Simulation summary

Q: What does r²SCAN+rVV10 give for silicon(IV) selenide (SiSe$_{2}$) (space group P$\bar{4}$m2)?
A: The layer thickness between outermost nuclei is 2.91 Å, the layer strain when freed is 0.0 %, the layer spacing in the crystal is 5.87 Å and the shortest contact between layers is 3.88 Å.

Q: What does r²SCAN+rVV10 give for BaYGa (space group Cmcm)?
A: The layer thickness between outermost nuclei is 8.46 Å, the layer spacing in the crystal is 12.30 Å and the shortest contact between layers is 4.66 Å.

Task: estimate the r²SCAN+rVV10 result for LiCrP$_{2}$S$_{6}$ (space group C2/c).
Answer: layer thickness between outermost nuclei 2.95 Å, layer strain when freed 0.0 %, layer spacing in the crystal 5.83 Å and shortest contact between layers 3.60 Å

Q: What does r²SCAN+rVV10 give for Sr$_{2}$NiPt (space group R3m)?
A: The layer thickness between outermost nuclei is 3.85 Å, the layer strain when freed is 1.2 %, the layer spacing in the crystal is 7.87 Å and the shortest contact between layers is 4.59 Å.

Task: estimate the r²SCAN+rVV10 result for trigonal zinc tetracyanidoborate (space group P-3m1, #164).
Answer: layer thickness between outermost nuclei 9.87 Å, layer strain when freed -0.3 %, layer spacing in the crystal 5.88 Å and shortest contact between layers 3.00 Å

Q: What does r²SCAN+rVV10 give for VO(PO4) (space group P4/nmm)?
A: The layer thickness between outermost nuclei is 2.15 Å, the layer strain when freed is -0.5 %, the layer spacing in the crystal is 4.17 Å and the shortest contact between layers is 2.60 Å.

Task: estimate the r²SCAN+rVV10 result for CoPd$_{2}$Se$_{6}$ (space group C2/m).
Answer: layer thickness between outermost nuclei 2.81 Å, layer spacing in the crystal 5.41 Å and shortest contact between layers 3.11 Å

Task: estimate the r²SCAN+rVV10 result for C$_{32}$H$_{28}$MnO$_{10}$ (space group P$\bar{1}$).
Answer: layer thickness between outermost nuclei 11.64 Å, layer spacing in the crystal 8.50 Å and shortest contact between layers 1.92 Å

Task: estimate the r²SCAN+rVV10 result for Pb$_{2}$CdO$_{2}$Br$_{2}$ (space group C2/m).
Answer: layer thickness between outermost nuclei 4.06 Å, layer spacing in the crystal 6.66 Å and shortest contact between layers 3.68 Å

Q: What does r²SCAN+rVV10 give for BaSrPt (space group C2/m)?
A: The layer thickness between outermost nuclei is 3.33 Å, the layer spacing in the crystal is 7.26 Å and the shortest contact between layers is 4.63 Å.

Q: What does r²SCAN+rVV10 give for ZnNiTe (space group R3m)?
A: The layer thickness between outermost nuclei is 4.98 Å, the layer strain when freed is 0.0 %, the layer spacing in the crystal is 8.22 Å and the shortest contact between layers is 3.98 Å.

Task: estimate the r²SCAN+rVV10 result for ZrGeSeS3 (space group Cmc21).
Answer: layer thickness between outermost nuclei 6.56 Å, layer spacing in the crystal 7.16 Å and shortest contact between layers 3.60 Å

Task: estimate the r²SCAN+U+rVV10 result for NiTeO4 (space group P2/m).
Answer: layer thickness between outermost nuclei 2.13 Å, layer spacing in the crystal 4.40 Å and shortest contact between layers 2.99 Å

Q: What does r²SCAN+rVV10 give for NbNi$_{2}$TeSe$_{2}$ (space group P2$_{1}$/m)?
A: The layer thickness between outermost nuclei is 3.94 Å, the layer spacing in the crystal is 6.63 Å and the shortest contact between layers is 3.67 Å.

Task: estimate the r²SCAN+rVV10 result for TlAg$_{2}$IrBr$_{8}$ (space group P2/m).
Answer: layer thickness between outermost nuclei 3.08 Å, layer spacing in the crystal 5.96 Å and shortest contact between layers 3.66 Å

Task: estimate the r²SCAN+rVV10 result for NaAg2RuBr8 (space group P2/m).
Answer: layer thickness between outermost nuclei 3.17 Å, layer spacing in the crystal 5.91 Å and shortest contact between layers 3.55 Å

Q: What does r²SCAN+rVV10 give for CaGe3Br8 (space group R-3m)?
A: The layer thickness between outermost nuclei is 3.20 Å, the layer strain when freed is 0.0 %, the layer spacing in the crystal is 6.32 Å and the shortest contact between layers is 3.89 Å.

Q: What does r²SCAN+rVV10 give for ceric molybdate (CeMo$_{2}$O$_{8}$) (space group P$\bar{3}$m1)?
A: The layer thickness between outermost nuclei is 7.01 Å, the layer strain when freed is -1.8 %, the layer spacing in the crystal is 4.84 Å and the shortest contact between layers is 3.14 Å.

Q: What does r²SCAN+rVV10 give for AgPSe$_{4}$ (space group C2/c)?
A: The layer thickness between outermost nuclei is 6.32 Å, the layer strain when freed is 0.0 %, the layer spacing in the crystal is 8.80 Å and the shortest contact between layers is 3.66 Å.

Task: estimate the r²SCAN+rVV10 result for Ta$_{2}$PtS$_{7}$ (space group C2/m).
Answer: layer thickness between outermost nuclei 5.51 Å, layer spacing in the crystal 6.35 Å and shortest contact between layers 3.39 Å

Task: estimate the r²SCAN+rVV10 result for Co$_{2}$MnTe$_{3}$ (space group P2$_{1}$/m).
Answer: layer thickness between outermost nuclei 3.75 Å, layer spacing in the crystal 6.66 Å and shortest contact between layers 3.78 Å

Task: estimate the r²SCAN+rVV10 result for Hf2CBrCl (space group P3m1).
Answer: layer thickness between outermost nuclei 6.01 Å, layer strain when freed 0.0 %, layer spacing in the crystal 9.17 Å and shortest contact between layers 3.72 Å

Q: What does r²SCAN+rVV10 give for CrMoTe$_{4}$ (space group P1)?
A: The layer thickness between outermost nuclei is 3.89 Å, the layer spacing in the crystal is 6.53 Å and the shortest contact between layers is 3.63 Å.

Task: estimate the r²SCAN+rVV10 result for TaS2Br (space group Cmcm).
Answer: layer thickness between outermost nuclei 4.46 Å, layer strain when freed 0.0 %, layer spacing in the crystal 6.38 Å and shortest contact between layers 3.78 Å

Task: estimate the r²SCAN+U+rVV10 result for CoSb$_{2}$O$_{3}$Cl$_{2}$ (space group P$\bar{1}$).
Answer: layer thickness between outermost nuclei 5.48 Å, layer spacing in the crystal 7.23 Å and shortest contact between layers 3.58 Å

Task: estimate the r²SCAN+rVV10 result for Mn$_{2}$NbSe$_{6}$ (space group C2/m).
Answer: layer thickness between outermost nuclei 3.10 Å, layer strain when freed -0.5 %, layer spacing in the crystal 5.95 Å and shortest contact between layers 3.60 Å

Task: estimate the r²SCAN+rVV10 result for Nb$_{2}$PtTe$_{6}$ (space group C2/m).
Answer: layer thickness between outermost nuclei 4.20 Å, layer spacing in the crystal 6.79 Å and shortest contact between layers 3.77 Å

Q: What does r²SCAN+rVV10 give for PdSO4 (space group Cc)?
A: The layer thickness between outermost nuclei is 1.79 Å, the layer strain when freed is 0.0 %, the layer spacing in the crystal is 4.38 Å and the shortest contact between layers is 2.96 Å.

Q: What does r²SCAN+rVV10 give for Cu$_{2}$CrSe$_{4}$ (space group I$\bar{4}$2m)?
A: The layer thickness between outermost nuclei is 2.78 Å, the layer strain when freed is 0.0 %, the layer spacing in the crystal is 5.27 Å and the shortest contact between layers is 3.67 Å.

Task: estimate the r²SCAN+rVV10 result for HgInSeBr (space group P3m1).
Answer: layer thickness between outermost nuclei 5.55 Å, layer strain when freed -0.4 %, layer spacing in the crystal 8.60 Å and shortest contact between layers 3.83 Å

Q: What does r²SCAN+rVV10 give for TiSeS (space group P3m1)?
A: The layer thickness between outermost nuclei is 2.92 Å, the layer strain when freed is 0.0 %, the layer spacing in the crystal is 5.93 Å and the shortest contact between layers is 3.62 Å.

Task: estimate the r²SCAN+rVV10 result for silicon monotelluride (SiTe) (space group Cmc2$_{1}$).
Answer: layer thickness between outermost nuclei 4.43 Å, layer spacing in the crystal 7.35 Å and shortest contact between layers 4.05 Å